cubic V3Ni2N [#213] was studied in r2SCAN, where its ρ equals 7.34 g/cm³, its energy above the lowest-energy combination of other phases equals 53 meV per atom, its energy of cohesion equals 5.30 eV per atom and its D(E_F) equals 0.94 per eV per atom.

monoclinic Zn3Sb2As4 [#4] was studied in r2SCAN, where its ρ equals 5.43 g/cm³, its energy above the lowest-energy combination of other phases equals 3 meV per atom and its energy of cohesion equals 2.51 eV per atom.